Calculated properties

Compound, Space group, Case, Functional, Remark, Result
WMoS3Se, P2/m, "sheet, 2 layers", r²SCAN+D3(BJ), -, harmonic mean of the directional hole effective masses 1.250 m0
In4PAsSb2, I-42m, "neutral As vacancy, 32-atom cell, from the pure elements", vdW-DF3-opt1, doubtful: it includes the strain energy of another functional's geometry, formation energy E_f 2.13 eV